CrW4V5 in P4/mmm, (110) surface plane, 6.4 Å film by HSE06 hybrid DFT → calculated band gap 0.0 eV
titanium aluminide in I41/amd, (001) surface plane, 13.1 Å film by GGA-PBEsol → calculated band gap 0.0 eV [observed: bulk TiAl (phase not stated): band gap = 0 eV (metallic, no gap)]
Hf3SiO8 in Immm by TASK → calculated band gap 4.4 eV
aluminum selenide in Imm2, (110) surface plane, 7.3 Å film by GGA-PBEsol → calculated band gap 2.2 eV [observed: bulk Al2Se3 (wurtzite, P63mc): band gap = 3.1 eV (298 K)]
W2Ti3ZrSi4 in Amm2 by r2SCAN+rVV10 → calculated band gap 0.0 eV
AlIrNbLi in F-43m, (110) surface plane, 6.5 Å film by r2SCAN meta-GGA → calculated band gap 0.0 eV
BaKSb in P63/mmc by HSE06 hybrid DFT → calculated band gap 0.8 eV
AuSn4Sb in C2/c, (001) surface, 11.8 Å film by HSE06 hybrid DFT → calculated band gap 0.0 eV
Nb2Zr2C3 in C2/m, (001) surface plane, 16.0 Å film by r2SCAN meta-GGA → calculated band gap 0.0 eV
Pd8NiPt3 in P1 by HSE06 hybrid DFT → calculated band gap 0.0 eV
FeB in Cmcm by HSE06 hybrid DFT → calculated band gap 0.0 eV [observed: FeB (Pnma): band gap = 0 eV (a metal, no gap)]
Cs2ZnSnSe4 in I-42m by RS-DDH → calculated band gap 3.2 eV
RhMo2V3 in P4/mmm, (110) surface plane, 6.4 Å film by HSE06 hybrid DFT → calculated band gap 0.0 eV
Mo2Ge3 in C2/m, (001) surface plane, 8.0 Å film by HSE06 hybrid DFT → calculated band gap 0.0 eV
Ti2CO, (110) slab, about 8 Å thick, with Ni for the outermost Ti by rev-vdW-DF2 → calculated band gap 0.0 eV
antimony(III) telluride in P-3m1, two-dimensional (2D) nanosheet, 2 layers by HSE06+D3 → calculated band gap 0.8 eV [observed: bulk Sb2Te3 (tetradymite, R-3m): band gap = 0.3 eV (298 K)]
V3C in Pmmn, (100) surface plane, 10.4 Å film by HSE06 hybrid DFT → calculated band gap 0.0 eV
NiPtTa4, (101) slab, about 8 Å thick by GGA-PBEsol → calculated band gap 0.0 eV
Pb4SeS3 in Cmmm by HSE06 hybrid DFT → calculated band gap 0.8 eV
La3Y2 in R-3m by DFT-LDA → calculated band gap 0.0 eV
lutetium pyrogermanate in C2/m by HLE16 → calculated band gap 5.2 eV
Au6In in R-3 by r2SCAN meta-GGA → calculated band gap 0.0 eV
HfSc3C2Sb2 in P3m1, (11-20) surface plane, 6.7 Å film by GGA-PBEsol → calculated band gap 0.0 eV
RbCdInI4Br2 in C2 by MGGAC → calculated band gap 3.0 eV
TaRu2 in I41/amd, (001) surface, 12.0 Å film by GGA-PBEsol → calculated band gap 0.0 eV
YCuSi3 in P2/m by HSE06 hybrid DFT → calculated band gap 0.0 eV
GaPd2BaSb in P4/nmm, (100) surface plane, 9.3 Å film by HSE06 hybrid DFT → calculated band gap 0.0 eV
PtRh4Ti5 in P4/mmm, (110) surface plane, 4.1 Å film by HSE06 hybrid DFT → calculated band gap 0.0 eV
H3OBr in R3m, two-dimensional (2D) nanosheet, 2 layers by r2SCAN+D3(BJ) → calculated band gap 5.3 eV
Cu2Ag7 in C2/m by HSE06 hybrid DFT → calculated band gap 0.0 eV
HgRbCsTe in P4222 by revM06 → calculated band gap 3.8 eV
Mn2CrCGe in I4/mcm, (100) surface, 7.8 Å film by vdW-DF → calculated band gap 0.0 eV